First-principles data

NiPt, (110)-oriented film, thickness ≈ 8 Å, indexed as {100} in the underlying cubic cell, Au substituted for the outermost Pt / DFT-LDA / magnetic moment per atom: 0.4 μ_B/atom
VSnSe$_4$ (No. 10) / r²SCAN+rVV10 / magnetic moment per atom: 0.2 μ_B/atom